Computed values

We ran PET-OMAD on Os9Ta3Si3B2 (#189) and found that its temperature derivative of pressure at constant volume and 300 K from a machine-learned interatomic potential is 5.14 MPa/K.
When YGe3 (#63) is calculated with PET-OMAD, the temperature derivative of pressure at constant volume and 300 K from a machine-learned interatomic potential is 4.09 MPa/K.